Mg2CuInS4 (space group I-42m), (100)-oriented surface, 14.0 Å film | PET-OMat-S (machine-learned potential) | surface energy: 1.01 J/m²